1. H2O (P42nm): r2SCAN+rVV10 ρ 1.64 g/cm³, cohesive energy 3.57 eV/atom; vs measured: H2O (ice, P63/mmc): density 917 kg/m³ (273 K), cohesive energy 977.22 kJ/mol (270 K, enthalpy of atomisation from thermochemical data)
2. chalcopyrite CuGaTe2 (I-42d): PBEsol ρ 6.03 g/cm³; vs measured: density 5.99 g/cm³ (chalcopyrite)
3. LaReSi (P4/nmm, #129), non-spin-polarized: PBE ρ 9.04 g/cm³, cohesive energy 5.95 eV/atom, N(E_F) 0.80 per eV per atom
4. AgV2S4 (C2/m, #12): r2SCAN ρ 4.00 g/cm³, decomposition energy (negative if stable) 7 meV per atom, cohesive energy 4.35 eV/atom, N(E_F) 0.32 per eV per atom
5. K2BaSnTe4 (I-42m, #121): r2SCAN ρ 4.59 g/cm³, decomposition energy (negative if stable) 5 meV per atom; vs measured: K2BaSnTe4 (cubic): density 4.745 g/cm³ (single crystal, calculated from X-ray cell)
6. MgAgAs-type HoAuSn: r2SCAN ρ 10.82 g/cm³, decomposition energy (negative if stable) -181 meV per atom
7. NH4FeS2 (C2/c): r2SCAN+rVV10 ρ 2.25 g/cm³, decomposition energy (negative if stable) -32 meV per atom, cohesive energy 3.62 eV/atom
8. TiCuAl (Cmcm, #63): PBE ρ 5.21 g/cm³, decomposition energy (negative if stable) 15 meV per atom, cohesive energy 4.41 eV/atom, N(E_F) 0.66 per eV per atom
9. Sr3Bi2Fe2O9 (Imm2): r2SCAN+rVV10 ρ 6.63 g/cm³, decomposition energy (negative if stable) 43 meV per atom, cohesive energy 5.07 eV/atom, N(E_F) 0.14 per eV per atom
10. CrPtSb (P2_13, #198), non-spin-polarized: r2SCAN ρ 10.95 g/cm³, cohesive energy 3.54 eV/atom, N(E_F) 2.18 per eV per atom
11. rock salt GdSb: r2SCAN ρ 7.53 g/cm³, decomposition energy (negative if stable) -230 meV per atom, cohesive energy 4.63 eV/atom, N(E_F) 0.11 per eV per atom
12. BeMnSiO4 (Pc, #7): r2SCAN+U ρ 3.35 g/cm³
13. Y2Au2Sn (P4_2/mnm, #136): r2SCAN ρ 9.82 g/cm³, decomposition energy (negative if stable) 40 meV per atom, cohesive energy 4.59 eV/atom, N(E_F) 0.33 per eV per atom
14. Sc3Zr3N2S4 (P3m1, #156): r2SCAN ρ 5.01 g/cm³, cohesive energy 6.20 eV/atom, N(E_F) 0.302 per eV per atom
15. Be3P2 (Ia-3): r2SCAN+rVV10 ρ 2.24 g/cm³, decomposition energy (negative if stable) 28 meV per atom, cohesive energy 4.05 eV/atom; vs measured: density 2.26 g/cm³ (bixbyite)
16. Li8Ta2S9 (P-1, #2): r2SCAN ρ 2.85 g/cm³, cohesive energy 4.22 eV/atom
17. K4Mn3NiP4 (P-42m, #111): r2SCAN ρ 3.16 g/cm³, decomposition energy (negative if stable) 69 meV per atom, cohesive energy 3.19 eV/atom, N(E_F) 0.25 per eV per atom
18. Sr6ThO8 (Fm-3m): r2SCAN ρ 5.30 g/cm³, cohesive energy 5.78 eV/atom
19. UTiO4 (P2/c, #13): r2SCAN ρ 7.98 g/cm³, decomposition energy (negative if stable) 22 meV per atom, cohesive energy 7.07 eV/atom
20. Ag3Fe2O5 (C2/m, #12): r2SCAN+U ρ 6.67 g/cm³, decomposition energy (negative if stable) 27 meV per atom
21. CrWCl6 (P2/m, #10): r2SCAN+U+rVV10 ρ 3.98 g/cm³, decomposition energy (negative if stable) 3 meV per atom
22. LiFe3As2 (P4mm, #99): r2SCAN ρ 6.54 g/cm³, cohesive energy 3.78 eV/atom, N(E_F) 0.405 per eV per atom
23. Y2FeAl4Ge2 (I4/mmm): r2SCAN ρ 4.84 g/cm³, decomposition energy (negative if stable) -21 meV per atom, cohesive energy 4.48 eV/atom, N(E_F) 0.36 per eV per atom
24. CPNCl2 (P2_1, #4): r2SCAN+D4 ρ 1.78 g/cm³
25. CuInTe2 (I-42d, #122): r2SCAN ρ 5.94 g/cm³, decomposition energy (negative if stable) -43 meV per atom, cohesive energy 3.07 eV/atom; vs measured: density 6.1 g/cm³ (chalcopyrite), cohesive energy 2.78 eV per atom (mass spectrometry)
26. LuCoB4 (Cmcm, #63): r2SCAN ρ 8.64 g/cm³, decomposition energy (negative if stable) 48 meV per atom, cohesive energy 6.22 eV/atom, N(E_F) 0.24 per eV per atom
27. (AsCl3)(BrCl)(Cl2) (P-1): r2SCAN+rVV10 ρ 2.60 g/cm³, cohesive energy 2.05 eV/atom
28. BaFe2Se4 (I4/m, #87): r2SCAN+rVV10 ρ 5.31 g/cm³, decomposition energy (negative if stable) -59 meV per atom, cohesive energy 4.28 eV/atom
29. fluorite-type SrF2: r2SCAN ρ 4.30 g/cm³, decomposition energy (negative if stable) -872 meV per atom, cohesive energy 5.42 eV/atom; vs measured: density 4.24 g/cm³ (theoretical full density), cohesive energy 5.3 eV per atom
30. KBeF3 (P212121): r2SCAN ρ 2.40 g/cm³, decomposition energy (negative if stable) -3 meV per atom, cohesive energy 4.84 eV/atom
31. CeIrIn (P-62m, #189): PBE ρ 11.14 g/cm³, decomposition energy (negative if stable) -33 meV per atom, cohesive energy 5.34 eV/atom, N(E_F) 1.43 per eV per atom
32. ZrP2 (Pnma, #62): PBE ρ 5.05 g/cm³, cohesive energy 5.40 eV/atom, N(E_F) 0.13 per eV per atom; vs measured: density 5.098 g/cm³ (X-ray)